According to WC, CrMoN$_2$ [Cm] has a density of states within about 0.4 eV of the Fermi level of 0.539 states/eV per atom.

According to PBEsol, As$_4$Au$_4$Co$_4$LaY [Pm] (+1% axial strain in the [100] direction) has a density of states within about 0.4 eV of the Fermi level of 0.757 states/eV per atom, a spin polarisation near the Fermi level of -17.20 %, a largest spin moment on one atom of 0.533 μB, an energy relative to the unstrained cell of 0.471 meV/atom and a uniaxial stress, positive in tension of 0.970 GPa.

At the LAK level, Bi$_2$Lu [Cmce] shows a density of states within about 0.4 eV of the Fermi level of 0.359 states/eV per atom.

According to GFN1-xTB (tight binding), NbSe$_8$WZr$_2$ [P3m1] (under 6 GPa) has a density of states within about 0.4 eV of the Fermi level of 0.642 states/eV per atom.

According to optB88-vdW, Co$_4$NiSi$_{10}$ [C2/m] (-1.6% axial strain in the [001] direction) has a density of states within about 0.4 eV of the Fermi level of 0.288 states/eV per atom.

At the PBEsol level, N$_6$Nb$_2$Ti$_3$Zr [P3m1] shows a density of states within about 0.4 eV of the Fermi level of 0.430 states/eV per atom.

According to PBE, WMoRuO9 [P4mm] has a density of states within about 0.4 eV of the Fermi level of 0.301 states/eV per atom.

According to GFN1-xTB (tight binding), NbW3Se8 [Pmm2] (-3% uniaxial strain along [100], other dimensions held) has a density of states within about 0.4 eV of the Fermi level of 0.306 states/eV per atom, an energy relative to the unstrained cell of 8.407 meV/atom and a uniaxial stress, positive in tension of -4.967 GPa.